compound  space group  system  functional  result
MnFeCo4Ni2  P3m1  1:1 superlattice  SevenNet-0 (machine-learned potential)  shear modulus (Hill average) 72.76 GPa; Young's modulus (Hill average) 195.5 GPa; elastic constant C11 272.0 GPa; elastic constant C12 151.3 GPa; elastic constant C13 157.5 GPa; elastic constant C33 440.3 GPa
Cd2Hg2S3Se  Amm2  1:1 superlattice  Stillinger-Weber (force field)  shear modulus (Hill average) 30.14 GPa; Young's modulus (Hill average) 77.71 GPa; highest zone-centre vibration of the computed cell 359.2 cm⁻¹
AuCuPd  P2/c  2:2 superlattice  PET-OMat-S (machine-learned potential)  shear modulus (Hill average) 35.18 GPa; Young's modulus (Hill average) 97.70 GPa
MgVAsP  P-3m1  4:4 superlattice  PET-OMat-S (machine-learned potential)  shear modulus (Hill average) 38.23 GPa; Young's modulus (Hill average) 100.2 GPa; Poisson's ratio (Hill average) 0.311; longitudinal speed of sound in a polycrystal 5.612 km/s; transverse speed of sound in a polycrystal 2.940 km/s; elastic Debye temperature 380.8 K
LiAgGa2O4  P3m1  1 + 1 superlattice  SevenNet-0 (machine-learned potential)  shear modulus (Hill average) 23.06 GPa; Young's modulus (Hill average) 63.75 GPa; elastic constant C11 135.9 GPa; elastic constant C12 78.48 GPa; elastic constant C13 59.67 GPa; elastic constant C33 145.0 GPa
HfZrS2Se2  P3m1  1:1 superlattice  PBE+D3(BJ)  shear modulus (Hill average) 27.25 GPa; Young's modulus (Hill average) 66.08 GPa; elastic constant C11 129.0 GPa; elastic constant C12 25.56 GPa; elastic constant C13 9.13 GPa; elastic constant C33 45.92 GPa
Ga4P2SbAs  Cm  1 + 1 superlattice  PET-OMAD-S (machine-learned potential)  shear modulus (Hill average) 37.23 GPa; Young's modulus (Hill average) 93.89 GPa; highest zone-centre vibration of the computed cell 342.5 cm⁻¹
Pd2SiGe  P2_1/c  2:2 superlattice  PET-OMAD-S (machine-learned potential)  shear modulus (Hill average) 50.88 GPa; Young's modulus (Hill average) 136.7 GPa; Poisson's ratio (Hill average) 0.344; longitudinal speed of sound in a polycrystal 4.984 km/s; transverse speed of sound in a polycrystal 2.434 km/s; elastic Debye temperature 328.9 K
Ag2Li4BiSb  P4/nmm  2:2 superlattice  PET-MAD-S 1.6 (machine-learned potential)  shear modulus (Hill average) 15.81 GPa; Young's modulus (Hill average) 41.49 GPa; Poisson's ratio (Hill average) 0.312; longitudinal speed of sound in a polycrystal 2.987 km/s; transverse speed of sound in a polycrystal 1.561 km/s; elastic Debye temperature 197.0 K
Pt2NiPdGe2Si2  Pm  1:1 superlattice  MACE-MPA-0 (machine-learned potential)  shear modulus (Hill average) 54.81 GPa; Young's modulus (Hill average) 146.8 GPa; highest zone-centre vibration of the computed cell 335.4 cm⁻¹
AgCuPdSn  Pm  -  PET-OMat-S (machine-learned potential)  shear modulus (Hill average) 24.34 GPa; Young's modulus (Hill average) 67.90 GPa; highest zone-centre vibration of the computed cell 179.4 cm⁻¹; Poisson's ratio (Hill average) 0.395; longitudinal speed of sound in a polycrystal 3.772 km/s; transverse speed of sound in a polycrystal 1.571 km/s
PdAuSn4Bi4  C2  1:1 superlattice  MACE-MPA-0 (machine-learned potential)  shear modulus (Hill average) 9.59 GPa; Young's modulus (Hill average) 25.59 GPa; highest zone-centre vibration of the computed cell 124.2 cm⁻¹; Poisson's ratio (Hill average) 0.334; longitudinal speed of sound in a polycrystal 2.006 km/s; transverse speed of sound in a polycrystal 1.002 km/s